Within r2SCAN+U, β-Sr2CrO4 is found to have a largest spin moment within a sphere of 1.52 μB, a mean spin splitting in the top 1 eV of filled states of 0.001 eV, a mean spin splitting in the bottom 1 eV of empty states of 0.002 eV and a best other order less best altermagnet of 0.0 meV per magnetic atom.

LaY14Mg (space group Amm2, #38) was studied in DFT (r2SCAN), where its largest spin moment within a sphere equals 0.25 μB.